Computed values

r2SCAN + Landauer transport predicts that the asymmetric 52.2° grain boundary (5 -11 3)/(-5 -9 7) (Σ31) in fcc Cu (remark: this method missed its lab check) has a resistance-area product of 0.192 fΩ m², a mean electron reflection probability for incidence from the (5 -11 3) grain of 18.5 %, a mean electron reflection probability for incidence from the (-5 -9 7) grain of 17.2 % and a Landauer conductance per unit area of 0.9317 ×10¹⁵ S/m². r2SCAN + Landauer transport predicts that the Σ39 (111) twist grain boundary in fcc Ir (remark: this method missed its lab check) has a resistance-area product of 0.422 fΩ m², an average probability of electron reflection of 44.4 % and a Landauer conductance per unit area of 1.053 ×10¹⁵ S/m². r2SCAN + Landauer transport predicts that the Σ9 (114)[1-10] symmetric tilt grain boundary in bcc Mo (remark: this method missed its lab check) has a resistance-area product of 0.891 fΩ m², an average probability of electron reflection of 52.3 % and a Landauer conductance per unit area of 0.5869 ×10¹⁵ S/m². LAK + Landauer transport predicts that the bcc W(110) / 12.3 B atoms per nm² / bcc W(110) junction (listed from the bottom up, close-packed rows parallel) (remark: the same calculation in r2SCAN missed its lab check on sharp joins of pure metals; an idealized interface) has a resistance-area product of 1.18 fΩ m², an average probability of electron reflection of 45.2 % and a Landauer conductance per unit area of 0.3820 ×10¹⁵ S/m². r2SCAN + Landauer transport predicts that the Σ59 (553)[1-10] symmetric tilt grain boundary in CsCl-type NiAl (remark: this method missed its lab check on pure metals' clean boundaries) has a resistance-area product of 0.823 fΩ m², an average probability of electron reflection of 46.7 % and a Landauer conductance per unit area of 0.5675 ×10¹⁵ S/m².